Simulation summary

1. α-Al2O3 in R-3c, Cl on O's site next to Si on Al's site, in its lowest form at each charge: HSE06 hybrid DFT (remark: not checked against measurements) relaxation volume in charge state 0 19.0 Å3, dE_f/dε for biaxial strain in the (001) plane, tension positive, q = 0 -513 meV/%, rate of change of the formation energy with uniaxial-stress tensile strain along [100], q = 0, lowest value over orientations -211 meV/%, strain derivative of the defect formation energy for uniaxial stress along [100] (tensile strain positive), charge state 0, maximum over defect orientations -152 meV/%
2. monoclinic hafnium(IV) oxide, In_Hf-Liᵢ pair, in its lowest form at each charge: r2SCAN meta-GGA (remark: not checked against measurements) relaxation volume in charge state 0 5.8 Å3, dE_f/dε for biaxial strain in the (001) plane, tension positive, q = 0 -76 meV/%, strain derivative of the defect formation energy under uniaxial tension along [100], charge state 0 -56 meV/%
3. 4H-carborundum, substitutional F on the C site adjacent to substitutional vanadium on the Si site, in its lowest form at each charge: r2SCAN meta-GGA (remark: not checked against measurements) ΔV_rel (q = -1, EF = EV) 9.9 Å3, V_rel (q = -1, EF = CBM) 9.5 Å3, dE_f/dε_∥ ((001) biaxial strain, tension positive, charge state -1, EF = E_VBM) 4 meV/%, minimum ∂E_form/∂ε over orientations, uniaxial tension along [100] with lateral relaxation, charge state -1, Fermi level at Ev -39 meV/%, formation energy change per unit tensile strain under [100] uniaxial stress, highest value over orientations, q = -1, EF at the valence band maximum 22 meV/%
4. wurtzite gallium mononitride, Be_Ga-Fe_Ga pair, in its lowest form at each charge: HSE06 hybrid DFT (remark: not checked against measurements) relaxation volume in charge state 0 -4.0 Å3, dE_f/dε for biaxial strain in the (001) plane, tension positive, q = 0 46 meV/%, rate of change of the formation energy with uniaxial-stress tensile strain along [100], q = 0, lowest value over orientations 5 meV/%, strain derivative of the defect formation energy for uniaxial stress along [100] (tensile strain positive), charge state 0, maximum over defect orientations 37 meV/%